crystal & symmetry & method & result \\
\hline
Ba2SrSi3O9 & C2/c & r2SCAN & density 3.99 g/cm³; energy above competing phases 9 meV/atom; cohesive energy 6.27 eV/atom \\
KMnH$_2$F$_6$ & P-1 & r²SCAN+rVV10 & density 2.84 g/cm³; energy above competing phases 11 meV/atom; cohesive energy 3.92 eV/atom \\
LuAu & Cmcm & PBE & density 13.55 g/cm³; energy above competing phases -84 meV/atom; cohesive energy 4.48 eV/atom; states at Fermi level 0.71 per eV per atom \\
KMn$_2$AsS & I4mm & r2SCAN & density 3.71 g/cm³; energy above competing phases -20 meV/atom; cohesive energy 3.56 eV/atom \\